Simulation summary

| Crystal | Symmetry | System | expt. | Functional | Result |
|---|---|---|---|---|---|
| SnPd4 | R-3m | - | - | r2SCAN | volume 16 Å³/atom |
| ThZr2 | P6/mmm | (11-20) surface | - | r²SCAN+rVV10 | surface energy 1.6 J/m2 |
| HgS | Pnma | start: r²SCAN | HgS (P3121): band gap 2.1 eV (red form) | G0W0 from r²SCAN | least direct gap by G0W0 from r2SCAN 2.99 eV; excess of the least direct gap over the band gap by G0W0 from r2SCAN 0.42 eV |
| Ga3Zr | I4/mmm | - | - | r2SCAN | density 7.25 g/cm³; energy above competing phases 12 meV/atom; cohesive energy 4.06 eV/atom; states at Fermi level 0.26 per eV per atom |
| Ba4Zn5As4O3 | I-4m2 | - | - | r²SCAN+rVV10 | magnetic moment 0.0 μB/atom |
| Cu6NiCo8 | P3m1 | - | - | r2SCAN | density 9.14 g/cm³; energy above competing phases 23 meV/atom; cohesive energy 4.37 eV/atom; states at Fermi level 0.61 per eV per atom |
| InHg2Ti4C3 | R3m | - | - | r2SCAN | mean surface energy of the equilibrium shape 0.85 J/m²; share of the equilibrium shape on its main form of face 54 %; flatness of the equilibrium shape 2.54; elongation of the equilibrium shape 1; sphericity of the equilibrium shape 0.74; formation energy of a 5 nm particle -0.559 eV per atom |
| Zn26AuO27 | I4/mmm | - | - | r²SCANh | formation energy -1.5 eV/atom |